Simulation summary

1. monoclinic HfO₂(010) sandwiched between TiN(001) electrodes, Ti atom (bonded to 5 N at 2.02 to 2.20 Å and 1 F at 2.17 Å; bonded to the added F; in the electrode's outer plane) at F on O's site (2.1 Å into the monoclinic HfO2(010) from the electrode's outer plane) in a stack: LAK ΔSCF on r2SCAN geometries (remark: atoms' shifts narrowly missed their lab check; one small model of the interface; the stack has a lower, rebuilt form; includes a wider rearrangement of the stack; atoms move off their sites) defect-induced shift in the Ti 2p binding energy of the same atom -0.12 eV